## trigonal ordered TaW₁.₅Mo₀.₅N₃ (P3m1, No. 156), neutral missing molybdenum atom (VMo), supercell of 48 atoms
rMS-RPBEl results
DOS within ~0.4 eV of E_F: 0.478 states/eV per atom

## monoclinic AsS (C2/m, No. 12), substitutional antimony on the sulfur site (SbS), substituted fraction x = 1/24
LDA results
DOS within ~0.4 eV of E_F: 0.132 states/eV per atom